Simulation summary

According to r2SCAN, the (10-11) facet of Ti2InC (titanium indium carbide) (#194) (outermost layer Ti, subsurface C) has an electron work function of 3.29 eV.
At the r2SCAN level, pyrochlore Nd2O7Pt2(100) surface (outermost layer half a plane of Nd2Pt2, subsurface O) shows an electron work function of 3.63 eV.
According to r2SCAN, the (211) surface of A-site-ordered perovskite YCu3Mn4O12 (Im-3) (ending in O over YMn (out of YCuMn2), O, O and O) has an electron work function of 5.30 eV.
At the r2SCAN level, the (10-11) facet of Dy2Co7B3 (dysprosium cobalt boride) (#191) (outermost layer Co (out of CoB), subsurface Dy) shows an electron work function of 4.00 eV.
At the r2SCAN level, the (11-20) facet of TaCrSi (tantalum chromium silicide) (#189) (outermost layer 2 Cr, subsurface 3 Si) shows an electron work function of 3.91 eV.
According to r2SCAN, Ag3F8Se(001) surface (#21) (outermost layer Ag, subsurface 2 F) has an electron work function of 6.38 eV.
According to r2SCAN, the (111) surface of C15 LaPt2 (Fd-3m) (ending in Pt over La) has an electron work function of 3.79 eV.
According to r2SCAN, the (001) facet of Sc4BiS2 (scandium bismuth sulfide) (#63) (outermost layer half a plane of ScBi, subsurface Sc) has an electron work function of 3.61 eV.